Simulation summary

YNiAl2 (space group Cmcm), (010) surface, ending in Y over 2 Al by r2SCAN → outward displacement of the outermost Y atoms relative to the slab centre -0.17 Å
double perovskite Ba2NiOsO6, (111)-oriented surface, terminated by a half-occupied layer of Ni, with BaO3 beneath by r2SCAN → outward displacement of the outermost Ni atoms relative to the slab centre -0.64 Å
double perovskite La2NiIrO6, (11-3)-oriented surface, O-terminated, with 3 O beneath by r2SCAN → outward displacement of the outermost O atoms relative to the slab centre -0.38 Å
orthorhombic ZrCuGe (space group Pnma), (001)-oriented surface, Cu-terminated, with Ge beneath by r2SCAN → outward displacement of the outermost Cu atoms relative to the slab centre -0.07 Å